## monoclinic W$_2$MoCo$_2$Ni$_7$ (space group C2/m), -4.5% biaxial strain in the (010) plane
r²SCAN+SOC results
N(E) within ~0.4 eV of E$_F$: 0.950 states/eV per atom